According to hybrid DFT (HSE06), the (010) Cs2AgCuO4 surface (space group Amm2, no. 38) (slab thickness = 5.2 Å) has an ionization potential of 4.19 eV.

According to SCAN+rVV10, a freestanding sheet of BiTe2Br4 (space group P-1, no. 2) (thickness of 2 layers) has an ionization potential of 6.82 eV.

According to vdW-DF-C09, the (010) surface of HgZnS2 (space group Pmc21) (13.8 Å film) has an ionization potential of 5.65 eV.

At the DFT (r2SCAN) level, the (001) surface of BaAg2GeS4 (space group I222) (15.9 Å film) shows an ionization potential of 4.99 eV.

According to DFT (r2SCAN), the (110) half-Heusler ZrPdGe surface (slab thickness = 10.8 Å) has an ionization potential of 3.99 eV.

At the optB88-vdW level, the (110) NaSrAs surface (space group F-43m, no. 216) (slab thickness = 12.6 Å) shows an ionization potential of 3.77 eV.

According to hybrid DFT (HSE06), the (11-20) surface of KCrO2 (space group P63/mmc) (4.6 Å film) (remark: not the ground state) has an ionization potential of 3.04 eV.

At the HSE12 level, the (11-20) SrZnBiH surface (space group P3m1, no. 156) (slab thickness = 13.5 Å) shows an ionization potential of 4.62 eV.